DFT results

Within a collision-limit estimate on ωB97M-V//PBE0-D3(BJ), the gas-phase reaction Sn(NiPr2)4 → Sn(NiPr2)3 + NiPr2 (remark: not checked against measurements) is found to have a log10 k∞ (s⁻¹), upper bound, 200 °C of -0.6, a log10 k∞ (s⁻¹), upper bound, 300 °C of 3.3 and a log10 k∞ (s⁻¹), upper bound, 400 °C of 6.0. Within ωB97M-V/SMD//B3LYP-D4 with 12 explicit outer waters and a learned potential's vibrations, the aqueous conversion of [TaO(OH)4(H2O)]⁻ (octahedral, singlet) to [Ta(OH)6]⁻ (octahedral, singlet) (water gained or lost referenced to the liquid) (remark: not checked against measurements; unsure by about 10 kJ/mol) is found to have a ΔG°(25 °C) of 18.0 kJ mol⁻¹.